Calculated properties

r2SCAN meta-GGA run on CaZnGa3 [#119] finished: B_0 = 65 GPa
EAM (force field) run on Pt4Au2Ag3 [#12] finished: B_0 = 199 GPa